[PET-MAD-S 1.6 (machine-learned potential)] SnSi5 (No. 119), +1.5% biaxial strain parallel to (001): energy relative to the unstrained structure = 3.906 meV per atom, mean biaxial stress (tension positive) = 1.843 GPa